Calculated properties

r²SCAN predicts that Au substituting for Co in CoSn2 (space group I4/mcm) (1 in 8) has an a of 6.377 Å, a c lattice constant of 5.495 Å, an average distance from the dopant site to its 10 nearest neighbors of 2.843 Å and a relative variation of the volume per atom of 3.377 %.

r²SCAN predicts that W substituting for Nb in NbRh (space group P4/mmm) (12.5% W) has an a of 2.839 Å, a c lattice constant of 3.851 Å, an average distance from the dopant site to its 12 nearest neighbors of 2.767 Å and a relative variation of the volume per atom of -0.715 %.

r²SCAN gives Zn incorporated on the Tl sublattice (Zn_Tl) (site 2 of 2) in LaScSe₄Tl₂ (space group P2/m) (1/8 substitution) an a of 7.246 Å, a unit-cell edge length b of 4.174 Å, a c lattice constant of 8.075 Å, an average distance from the dopant site to its 6 nearest neighbors of 3.173 Å and a relative variation of the volume per atom of -0.537 %.

r²SCAN predicts that As incorporated on the Ge sublattice (As_Ge) in B₂GeRh₅Sc₂ (space group P4/mbm) (1/4 substitution) has an a of 9.129 Å, a c lattice constant of 3.160 Å, an average distance from the dopant site to its 8 nearest neighbors of 2.606 Å and a relative variation of the volume per atom of 0.189 %.

r²SCAN predicts that AuAgCuIn (space group P3m1) has an a of 3.032 Å, a c lattice constant of 8.783 Å, a mass per unit volume of 11.48 g/cm^3, an average nearest-neighbor distance of 2.729 Å and a separation of the closest pair of atoms of 2.644 Å.

GGA-PBEsol gives Eu2PtCuAl4 (space group Pm) an a of 4.147 Å, a unit-cell edge length b of 7.061 Å, a c lattice constant of 5.742 Å, a mass per unit volume of 7.101 g/cm^3, an average nearest-neighbor distance of 2.624 Å and an average distance d_avg from Pt to the 6 nearest atoms of 2.564 Å.

r²SCAN gives Cd incorporated on the Ir sublattice (Cd_Ir) in IrSn (space group P3̄m1) (1/18 substitution) an a of 4.019 Å, a c lattice constant of 5.624 Å, an average distance from the dopant site to its 8 nearest neighbors of 2.857 Å and a relative variation of the volume per atom of 1.340 %.

r²SCAN predicts that Au₄In₃Sb₄Sn (space group Cm) has an a of 8.087 Å, a unit-cell edge length b of 4.660 Å and a c lattice constant of 16.35 Å.

r²SCAN gives Br substituting for Se in chalcopyrite CuInSe2 (space group I-42d) (1 in 16) an a of 5.836 Å, a c lattice constant of 11.78 Å, an average distance from the dopant site to its 4 nearest neighbors of 2.826 Å and a relative variation of the volume per atom of 2.036 %.

GGA-PBEsol gives Pb incorporated on the Sb sublattice (Pb_Sb) in CuS₄SbSn (space group Imma) (1/4 substitution) an a of 7.420 Å, a unit-cell edge length b of 7.648 Å, a c lattice constant of 10.55 Å, an average distance from the dopant site to its 6 nearest neighbors of 2.800 Å and a relative variation of the volume per atom of 0.491 %.

r²SCAN gives BiBr₆InK₂ (space group R3) an a of 8.067 Å and a c lattice constant of 20.82 Å.

GGA-PBEsol predicts that Cl₆PdTl₂ (space group Fm3̄m) has an a of 9.662 Å.

rVV10 predicts that Sb substituting for S (site 2 of 3) in Mo3VS6Se2 (space group P-6m2) (1 in 18) has an a of 3.260 Å, a c lattice constant of 25.32 Å, an average distance from the dopant site to its 3 nearest neighbors of 2.815 Å and a relative variation of the volume per atom of 1.660 %.

r²SCAN gives AlCu₂ (space group Cmcm) an a of 7.990 Å, a unit-cell edge length b of 4.362 Å, a c lattice constant of 4.239 Å, a mass per unit volume of 6.927 g/cm^3, an average nearest-neighbor distance of 2.525 Å and a separation of the closest pair of atoms of 2.525 Å.

r²SCAN gives Pt substituting for Cu in Cu2In2Sb (space group C2/m) (1 in 12) an a of 9.342 Å, a unit-cell edge length b of 3.870 Å, a c lattice constant of 6.176 Å, an average distance from the dopant site to its 8 nearest neighbors of 2.757 Å and a relative variation of the volume per atom of 0.632 %.

r²SCAN gives Si incorporated on the As sublattice (Si_As) in AsMgPt₅ (space group P4/mmm) (1/4 substitution) an a of 3.941 Å, a c lattice constant of 7.103 Å, an average distance from the dopant site to its 8 nearest neighbors of 2.470 Å and a relative variation of the volume per atom of -0.769 %.